Zn5CdS4Te2 (space group Cm, no. 8) | GLLB-SC | CBM effective mass: 0.16 m_0
ReMoS4 (space group Cm, no. 8), two-dimensional structure, 1 layer thick | PBE | DOS within ~0.2 eV of EF: 0.503 states/eV per atom